First-principles data

Within MVS, the Si$_{2}$CGe (010) surface (C2/m) (8.8 Å slab) is found to have a density of states within about 0.2 eV of the Fermi energy of 0.243 states/eV per atom.
Within DFT (PBEsol), MgGaAlS$_{3}$Te (P1) is found to have a bulk elastic modulus of 38 GPa.